First-principles data

SnMoSeTe3 [P-6m2, #187]; DFT-HSE06; DOS within ~0.4 eV of E_F: 0.209 states/eV per atom
Sr2PtAuGa12 [I4/mmm], +3% biaxial strain in the (100) plane, other dimensions held; DFT (LDA); DOS within ~0.4 eV of E_F: 0.315 states/eV per atom